| formula | system | method | remark | dopant segregation energy ΔE_seg from the middle of the film (negative when favoured) [eV per N] |
|---|---|---|---|---|
| slab model of the orthorhombic Pca21 HfO2 (001) surface (free-standing, 6 cation layers) | polar axis c, 1×2 cell, with 2 × (OH⁻ added on the positive face and H⁺ added on the negative face), doped with 1 N for O and 1 F for O per 52 Å² cell, dopants in the outermost cation layer at the polarization's negative face | r2SCAN on r2SCAN+rVV10 geometries | the same calculation in r2SCAN+rVV10 missed its lab check | -1.656 |